Computed values

ordered SrAg2GaSn0.5Si0.5 in C2 was studied in HSE06 hybrid DFT, where its calculated band gap Eg equals 0.00 eV.
Within SevenNet-l3i5 (machine-learned potential), Sc2ZnGeO6 in R3 (under +3.6% shear between [11-20] and [1-100]) is found to have an E(ε) − E(0) of 3.741 meV/atom and a τ_shear of 2.877 GPa.